- Mg2Ta2O7 (C2/m), -1.5% uniaxial strain along [100]: DFT-PBEsol theoretical band gap 3.80 eV
- Sc$_{4}$CdCu$_{2}$Zn (R$\bar{3}$m), +0.75% biaxial strain in the (0001) plane: HSEsol+SOC volume 18.6 Å³/atom